Simulation summary

## Tl3BiPu3Se8 in R-3m
r2SCAN+rVV10 results
electronic density of states N(EF) with SO coupling: 0.70 per eV per atom

## Fe5NiPt6 in Cmmm, no. 65
DFT (r2SCAN) results
electronic density of states N(EF) with SO coupling: 0.50 per eV per atom
spin-orbit-corrected cohesive energy E_coh: 5.19 eV per atom

## YTaFe in P4/nmm, no. 129
DFT (r2SCAN) results
electronic density of states N(EF) with SO coupling: 0.77 per eV per atom
spin-orbit-corrected cohesive energy E_coh: 5.29 eV per atom

## Ta3NbCo2 in Fmm2, no. 42
DFT (r2SCAN) results
electronic density of states N(EF) with SO coupling: 0.82 per eV per atom
spin-orbit-corrected cohesive energy E_coh: 6.53 eV per atom

## Ca4Pd2PtAg in R-3m
DFT (r2SCAN) results
electronic density of states N(EF) with SO coupling: 0.23 per eV per atom

## Ca2Au7Ge2 in C2/m, no. 12
DFT (r2SCAN) results
electronic density of states N(EF) with SO coupling: 0.36 per eV per atom

## Ag2Mn2TaS6 in C2/m, no. 12
DFT (r2SCAN) results
electronic density of states N(EF) with SO coupling: 0.24 per eV per atom

## KAgPaSe4 in P2_1/m, no. 11
r2SCAN+rVV10 results
electronic density of states N(EF) with SO coupling: 0.14 per eV per atom